Calculations on Ag1 Rb1 Se1 Te2 in C2/c, monoclinic with r²SCAN+SOC yield a volume of 33 Å³/atom.